Task: estimate the LDA result for a slab model of the (100) surface of WHfSi (about 10 Å thick, with tantalum in place of the outermost hafnium).
Answer: density of electronic states g(E) within roughly 0.2 eV on either side of the Fermi level 0.670 states/eV per atom